Simulation summary

A W atom (in F5W; bonded to 5 F, and to O of the surface) of the adsorbed product of the step WF6 → WF5* + F* on bare w-ZnO(101̄0) (θ = 0.75 nm⁻²) was studied in r2SCAN ΔSCF on r2SCAN+rVV10 geometries (remark: not checked against measurements; the product may have lower forms; less sure, as electrons probably drifted into a level that the hole pulls down; less sure for a transition metal in a compound), where its W 4f7/2 chemical shift referenced to the tungsten atom bonded to 6 F in the free WF₆ molecule equals -4.05 eV and its screening contribution to the W 4f7/2 binding energy shift with respect to W bound to 6 F atoms in gaseous WF₆ equals -2.82 eV.

Within PBEsol ΔSCF on r2SCAN+rVV10 geometries, a W atom (in Cl5W; bonded to 5 Cl, and to O of the surface) of reacted WCl6 (split into Cl5W (on Hf and O) and Cl (on Hf)) on am-HfO₂ with a surface OH concentration of 6.7 per nm² (θ = 0.84 nm⁻²) (remark: not checked against measurements; one small patch, and a learned potential made the glass; other products may be lower; less sure, as electrons probably drifted into a level that the hole pulls down; less sure for a transition metal in a compound) is found to have a W 4f7/2 chemical shift referenced to the tungsten atom bonded to 6 Cl in the free WCl₆ molecule of -2.44 eV.

Within HSE06 ΔSCF on r2SCAN+rVV10 geometries, a W atom (bonded to 6 F, and to N of the surface) of intact adsorbed WF6 on clean GaN(101̄0) (θ = 1.01 nm⁻²) (remark: not checked against measurements; partly dissociated, with a bond stretched by over 18%; less sure, as electrons probably drifted into a level that the hole pulls down; less sure for a transition metal in a compound) is found to have a W 4f7/2 chemical shift referenced to the tungsten atom bonded to 6 F in the free WF₆ molecule of -4.56 eV.

A W atom (bonded to 6 Cl, and to Rh of the surface) of intact adsorbed WCl6 on uncovered (111) face of rhodium (θ = 1.01 nm⁻²) was studied in RPBE ΔSCF on r2SCAN+rVV10 geometries (remark: not checked against measurements; at best metastable, as a reacted form is lower; less sure for a transition metal in a compound), where its W 4f7/2 BE shift from W with 6 bonded Cl neighbors in WCl₆ vapor (WF of the adsorbate-free surface added) equals -5.24 eV.